DFT results

Task: estimate the r2SCAN+rVV10 result for Pd₂Te₃ (Cmcm).
Answer: hole eff. mass (c direction) 0.50 m0, b-axis hole effective mass 0.97 m0 and mh* along a 2.0 m0

Task: estimate the r2SCAN+rVV10 result for K₄MgBr₆ (R3̄c).
Answer: effective hole mass parallel to the ab plane 8.1 m0 and hole eff. mass (c direction) 18 m0

Q: What does r2SCAN+rVV10 give for NaAgZrCl6 (P-31c)?
A: The effective hole mass parallel to the ab plane is 15 m0 and the hole eff. mass (c direction) is 18 m0.

Q: What does r2SCAN give for Li₂ZrSn₃S₆ (C2/m)?
A: The hole mass along an axis tilted 7° from [101] is 0.18 m0, the hole mass along an axis tilted 6° from [101̄] is 0.37 m0 and the b-axis hole effective mass is 0.45 m0.

Q: What does r2SCAN+U give for K₄Co₃F₁₂ (C2/m)?
A: The mh* along a is 20 m0 and the b-axis hole effective mass is 28 m0.

Q: What does r2SCAN give for Cs₂U₂O₇ (C2/m)?
A: The b-axis hole effective mass is 2.9 m0, the hole effective mass at 4° from the a axis is 3.5 m0 and the mh* (4° from c*) is 5.8 m0.

Q: What does r2SCAN+rVV10 give for RbTlAg2Cl4 (I222)?
A: The b-axis hole effective mass is 0.50 m0, the mh* along a is 0.53 m0 and the hole eff. mass (c direction) is 2.5 m0.

Q: What does r2SCAN give for Sr3SeO6 (P21/c)?
A: The b-axis hole effective mass is 7.8 m0, the hole effective mass at 5° from the a axis is 9.1 m0 and the mh* (5° from c*) is 14 m0.